Calculated properties

Formula  Space group  Case  Theory  Remark  Result
CdZn3Se3Te  R3m  -  mTASK  -  directionally averaged hole effective mass (harmonic mean) 0.354 m_0
MgGa2GeN4  Pmm2  -  TASK  -  directionally averaged hole effective mass (harmonic mean) 1.243 m_0
PbV2O6  P-31m  -  GGA-PBEsol  doubtful: the gap is so narrow that the bands may be inverted  directionally averaged hole effective mass (harmonic mean) 0.606 m_0
MgZnSe2  R-3m  -  PBEsol+U  doubtful  directionally averaged hole effective mass (harmonic mean) 0.538 m_0
Tl2SnPbBr6  R3  -  GLLB-SC  -  directionally averaged hole effective mass (harmonic mean) 0.415 m_0
Bi3SbS4F4  Pm  -  rVV10  doubtful  directionally averaged hole effective mass (harmonic mean) 1.534 m_0
Rb5KO2Te  P4/mmm  -  LAK  doubtful  directionally averaged hole effective mass (harmonic mean) 2.344 m_0
In4SeS3  Cm  -  r²SCAN+D3(BJ)  -  directionally averaged hole effective mass (harmonic mean) 0.311 m_0
CsIn2NbTe4  I-42m  -  LDA  -  directionally averaged hole effective mass (harmonic mean) 0.435 m_0
Cs2AgBiBr6 double perovskite  -  pressure: 2 GPa  r²SCAN  -  directionally averaged hole effective mass (harmonic mean) 0.343 m_0
HfTiSe4  P21  -  SCAN  -  directionally averaged hole effective mass (harmonic mean) 0.315 m_0
chalcopyrite LiGaSe2  -  -  GGA-PBEsol  -  directionally averaged hole effective mass (harmonic mean) 0.430 m_0; Voigt–Reuss–Hill shear modulus 17.07 GPa; polycrystalline Young's modulus (Hill) 44.63 GPa; single-crystal elastic constant C11 54.11 GPa; single-crystal elastic constant C12 25.57 GPa; single-crystal elastic constant C13 34.08 GPa
SrGe2I6  C2/m  -  SCAN  -  directionally averaged hole effective mass (harmonic mean) 1.195 m_0
HgHfF6  R-3  -  GGA-PBEsol  doubtful  directionally averaged hole effective mass (harmonic mean) 1.153 m_0
HfTiZrNi4Sb4  I-4  -  GGA-PBEsol  -  directionally averaged hole effective mass (harmonic mean) 0.698 m_0; Voigt–Reuss–Hill shear modulus 67.67 GPa; polycrystalline Young's modulus (Hill) 171.8 GPa; frequency of the highest optical mode at Γ in the computed cell 264.8 cm^-1; excess enthalpy over a mechanical mixture of I-42m Hf2ZrNi4Sb4 and I-42m Ti2ZrNi4Sb4 2.295 meV per atom; ν_VRH 0.269
Al2Se2S  Cm  -  r²SCAN+D3(BJ)  doubtful  directionally averaged hole effective mass (harmonic mean) 1.178 m_0
SnGe5S2Te4  Cm  -  GGA-PBEsol  -  directionally averaged hole effective mass (harmonic mean) 0.121 m_0; Voigt–Reuss–Hill shear modulus 28.25 GPa; polycrystalline Young's modulus (Hill) 69.69 GPa; ν_VRH 0.233; polycrystalline P-wave velocity 3.714 km s⁻¹
Zr2Ru3Sn  P-3m1  -  r²SCAN  doubtful: the gap is so narrow that the bands may be inverted  directionally averaged hole effective mass (harmonic mean) 0.145 m_0
Zn2SnSe4  I-42m  -  r²SCAN  -  directionally averaged hole effective mass (harmonic mean) 0.385 m_0
HgHI  P1  -  LDA  doubtful  directionally averaged hole effective mass (harmonic mean) 1.843 m_0
SrMg2AsP  P3m1  superlattice period 1 + 1  GGA-PBEsol  -  directionally averaged hole effective mass (harmonic mean) 0.287 m_0; Voigt–Reuss–Hill shear modulus 39.97 GPa; polycrystalline Young's modulus (Hill) 96.26 GPa; frequency of the highest optical mode at Γ in the computed cell 293.5 cm^-1; ν_VRH 0.204; polycrystalline P-wave velocity 5.627 km s⁻¹
YTlPbI6  P312  -  GGA-PBEsol  -  directionally averaged hole effective mass (harmonic mean) 1.549 m_0; Voigt–Reuss–Hill shear modulus 4.35 GPa; polycrystalline Young's modulus (Hill) 11.82 GPa; single-crystal elastic constant C11 24.05 GPa; single-crystal elastic constant C12 15.56 GPa
Y2Tl2SSe3  P3m1  -  GGA-PBEsol  -  directionally averaged hole effective mass (harmonic mean) 0.267 m_0; Voigt–Reuss–Hill shear modulus 24.85 GPa; polycrystalline Young's modulus (Hill) 63.16 GPa; single-crystal elastic constant C11 76.37 GPa; single-crystal elastic constant C12 28.14 GPa
AuTlBr4  C2/m  -  rVV10  doubtful  directionally averaged hole effective mass (harmonic mean) 0.927 m_0